Computed values

We ran LDA on rock-salt GaN co-doped with 25 at.% Zn and 25 at.% Hf (cation basis) (unstressed, disorder represented by a single Ga₂₄Zn₁₂Hf₁₂N₄₈ quasirandom cell) (remark: not checked against measurements) and found that its lattice constant a is 4.311 Å.